Calculated properties

* K4Ca(CN2)3 (R-3m), temperature: 300: Boltzmann equation in the hybrid HSE06 HSE06 lattice thermal conductivity κ_lat at 300 K, averaged over x, y and z 1.17 W m-1 K-1, κL along the lowest-κ direction at 300 K (HSE06, BTE) 1.16 W m-1 K-1, anisotropy factor κ_lat(max)/κ_lat(min) at T = 300 K from the BTE with the HSE06 hybrid functional 1.00, mean frequency-normalised phonon linewidth at 300 K from HSE06 Boltzmann transport 7.34 %, off-diagonal share of the lattice thermal conductivity at 300 K in an HSE06 BTE calculation 33.67 %
* LiSb₃O₈ (P2₁/c, No. 14): r²SCAN splitting between the lowest and next conduction bands at the conduction band minimum 1.19 eV, smallest energy separation to the next band among states near the valence band maximum 0.00 eV, mh* along the lightest direction 3.88 m_e, hole effective mass in the heaviest direction 44.17 m_e, abs(Ev↑ − Ev↓) 0.00 eV, separation ΔE between the top valence band and the next lower band at the hole band edge 0.15 eV
* CuAl₄ (Cmmm, No. 65): r²SCAN magnetic moment 0.00 μ_B/atom
* CaNd₆Sc₇Te₁₄ (R3̄, No. 148): r²SCAN density 6.21 g/cm3, decomposition energy (negative if stable) 55 meV/atom, electronic DOS g(EF) 0.53 per eV per atom
* Na₂LiTaNb₂O₆ (P6̄m2, No. 187): HSE06 calculated lowest direct bandgap 2.23 eV
* Lu₃YO₆ (Ia3̄, No. 206): r²SCAN ΔHf -3.86 eV atom⁻¹
* Mo₂BP₃O₁₂ (P6₃/m, No. 176): a learned potential, at 300 K with vibrations, on a structure that the potential relaxed and DFT didn't vibrationally corrected equilibrium volume at 300 K (machine learning interatomic potential) 11.86 Å3/atom
* KHgAuSnTe₄ (C2, No. 5): r²SCAN cell volume per atom 37.0 Å3/atom
* orthorhombic Y₃Ge₅: r²SCAN compression modulus 78 GPa
* Ir₂Sn₃ (P6₃/mmc, No. 194): r²SCAN ΔHf -0.26 eV atom⁻¹
* lithium yttrium fluoride (LiYF₄) (P4/nbm, No. 125): r²SCAN shear modulus G 28 GPa, elastic modulus (E) 76 GPa; vs expt.: LiYF4 (I41/a): shear modulus = 32 GPa, Young's modulus = 75 GPa
* CdGaF₅ (C2/c, No. 15), carriers: electrons: HSE06 (remark: or more) minimum vertical separation between the two lowest conduction bands near the CBM (HSE06) 3 eV